BaBi2F11 [Ibam, #72] by r2SCAN => plasma frequency 1.25 eV, √⟨v_F²⟩ 2.10 ×10⁵ m/s, ρλ 71.7 ×10⁻¹⁶ Ω m², lowest plasma frequency ωp 0.46 eV, largest principal plasma frequency 1.60 eV, ρ × λ (best axis) 46.5 ×10⁻¹⁶ Ω m²
K3Sn(HF2)F6 [C2/c, #15] by r2SCAN => bandgap pressure coefficient αP 60.6 meV/GPa, calculated derivative of the band gap with respect to ln V -1.51 eV, calculated aV (lowest direct gap) -1.50 eV, hydrostatic bulk modulus 25.0 GPa
In4As3S [I-42m, #121] by r²SCAN+rVV10 => absolute value of the nuclear quadrupole coupling constant of sulfur 0.556 MHz, position of the highest-frequency peak in the sulfur NQR spectrum 0.278 MHz
Nb2N3 [Pnma] by r2SCAN => N_4d(EF) of Nb in states/(eV·Nb atom) 0.39, N_2p(EF) of N in states/(eV·N atom) 0.11